{"compound": "Bi₃PS₃", "space_group": "P2₁/m", "system": "(10-1) face, S-terminated, with S and Bi beneath, from the bulk band edges", "method": "HSE06", "conduction band minimum below the vacuum level [eV]": 4.9}
{"compound": "TlTaS₃", "space_group": "Pnma", "system": "titanium-on-tantalum substitution", "method": "r2SCAN with HSE06 band edges", "(+1/-1) charge transition level above the VBM [eV]": 0.44, "(+1/-1) charge transition level below the CBM [eV]": 0.65}